Simulation summary

Rh5Sc2P2 (P4/mmm, #123), neutral B at an interstitial site, 36-site supercell; DFT-r2SCAN; near-Fermi-level density of states (DOS, window half-width ≈ 0.4 eV): 0.456 states/eV per atom
M'-LuTaO4 (P2/c); MACE-MPA-0 (machine-learned potential); E_form: -3.47 eV atom⁻¹
Al2Ga2AsSb3 (P-4m2, #115), In atom occupying a Ga lattice site, 1/8 substitution; r2SCAN+D3(BJ)+SOC (remark: doubtful: it includes the strain energy of another functional's geometry); ΔE_sub: 0.05 eV
BaSrPt2Sn6 (Amm2); SCAN (remark: doubtful: it includes the strain energy of another functional's geometry); energy of mixing ΔE_mix (reference states: BaPtSn3 and SrPtSn3, both in space group I4mm): 1.261 meV per atom